Computed values

monoclinic Co2Pt (C2/m, monoclinic), udud magnetic order; r²SCAN; max. atomic spin moment m_s 1.878 μ_B
MgMnF6 (Fm-3m), spins up-down-up-down; r²SCAN; max. atomic spin moment m_s 2.401 μ_B; energy difference ΔE with respect to the FM-initialised solution -2.208 meV per Mn atom
CuMn2Se4 (Fd-3m), spins up-up-down-down; LDA; max. atomic spin moment m_s 2.455 μ_B; energy difference ΔE with respect to the FM-initialised solution 23.14 meV per Mn atom
RbMnCl3 (Pm-3m); LDA; max. atomic spin moment m_s 4.165 μ_B; vs experiment: RbMnCl3 (phase not stated): ordered moment = 4.2 μB (for Mn, 4.2 K, from (102) magnetic line, neutron diffraction)